We ran ωB97M-V/SMD//B3LYP-D4 on the second transition state in the aqueous cleavage of the Hf-N bond of HfF3-NH2 (a cluster model of the oxidised surface of a nitride of Hf) by F⁻ (3 further explicit waters, etchant at 1 mol/L, a path on which the metal first binds the new group; at this point: Hf-N breaks) and found that its WBI of the Hf–N bond to the leaving group is 0.12, its IAO partial charge of the central Hf is 1.82 e and its intrinsic atomic orbital (IAO) charge of the departing nitrogen is -0.84 e.